Simulation summary

monoclinic CaV3O8 (calcium vanadium oxide) (space group C2/m) / r2SCAN+U / atomic volume 13.3 Å³/atom
cubic ordered Mg0.75Zn0.25S (space group P-43m) / hybrid DFT (HSE06) / atomic volume 22.0 Å³/atom
LiMgIn (space group P63/mmc) / DFT (r2SCAN) / atomic volume 20.3 Å³/atom
cubic intermetallic ScNi4In (space group F-43m) / DFT (r2SCAN) / atomic volume 13.3 Å³/atom
tetragonal HoMnO4 (holmium manganese oxide) (space group I4_1/amd) / r2SCAN+rVV10 / atomic volume 12.8 Å³/atom
La3RhO6 (space group R-3) / DFT (r2SCAN) / atomic volume 15.5 Å³/atom
monoclinic Cu2CdSiTeSe3 (space group Cm) / hybrid DFT (HSE06) / atomic volume 24.1 Å³/atom
Zr2TlN MAX phase / DFT (r2SCAN) / atomic volume 17.7 Å³/atom